First-principles data

Compound  Symmetry  Functional  DOS within ~0.4 eV of E$_F$ [states/eV per atom]
rock-salt HfN  Fm-3m  DFT (PBE)  0.299